First-principles data

Q: What does DFT-PBEsol give for tetragonal FeTi₄ [I4/m] (under biaxial strain of +0.8% in the (001) plane) (remark: without LO-TO splitting)?
A: The top zone-centre optical mode is 277 cm⁻¹.

Task: estimate the DFT-r2SCAN result for orthorhombic Pt₂Ta [Cmcm] (uniaxially strained by -0.75% along [100]).
Answer: lowest optical phonon frequency at Γ (imaginary shown as negative) -32.95 cm⁻¹

Q: What does r2SCANh give for monoclinic AgKO₂ [C2/c]?
A: The calculated band-gap energy is 2.4 eV.

Q: What does LAK give for monoclinic As₂Ga₃InP₂ [Pm]?
A: The calculated band-gap energy is 1.2 eV.